Calculations on defect chalcopyrite CdAl2Se4 in I-4, tetragonal with DFT (r2SCAN) yield a net magnetic moment of 0.0 μB/atom.
Calculations on Cd2SiS4 in I-42m, tetragonal with full matrix elements in PBEsol, on HSE06's bands yield an electron mobility from full matrix elements of 160 cm²/(V s) and a hole mobility from full matrix elements of 24 cm²/(V s).
With DFT (r2SCAN), we obtain for intermetallic Ni3Al7 in Im-3m, cubic a density of 4.22 g/cm³, an energy above competing phases of 34 meV/atom, a cohesive energy of 4.36 eV/atom and a states at Fermi level of 0.26 per eV per atom.
Calculations on TlBS2 in R-3m with r2SCAN+rVV10 yield a bulk modulus of 29 GPa.